We ran Meep, on r²SCAN with the gap of HSE06 on Sc$_2$Ti$_3$O$_9$ (C2/c, #15) and found that its metalens zone efficiency at 365 nm is 86 %.